ordered Hg0.25Cd0.75O [Pmmm], uniaxially strained by +1.5% along [010] by PET-OMat-S (machine-learned potential) => lowest optical phonon at the zone centre (negative if imaginary) 63.34 cm⁻¹
InAl3NSb3 [R3m] by DFT-HSE06 => energy of formation -0.1 eV per atom
In3Al2P3Sb2 [Imm2] by DFT-PBEsol => volume 26 Å³ per atom
3R-gallium(II) selenide, sheared by +3% between the [11-20] and [1-100] axes by PET-OMAD-S+D3(BJ) (machine-learned potential) => lowest optical phonon at the zone centre (negative if imaginary) 49.51 cm⁻¹